First-principles data

adsorbate-free TiN(100) versus a-Si₃N₄ with coverages of 4.3 NH₂ nm⁻² and 4.3 NH nm⁻², initial uptake of hydridodimethylaluminium with no inhibitor, precursor at 10 Pa | transition-state theory on rev-vdW-DF2//r²SCAN+rVV10 (no better than guessing on published processes) (remark: this method missed its lab check on sticking probabilities; first steps on ideal surfaces, not a film's selectivity; one patch of a glass that a learned potential made; the limits are for a further step that takes 1 s or no time; the slab has a lower form; this approach missed its lab check on selectivity; uptake on Si3N4 may be too high; uptake on TiN(100) may be too high) | lower bound of log10 of the TiN(100)-to-Si₃N₄ uptake-rate ratio at 350 °C: -3.3 | upper-bound log10 uptake-rate ratio TiN(100)/Si₃N₄ at 350 °C: 0.0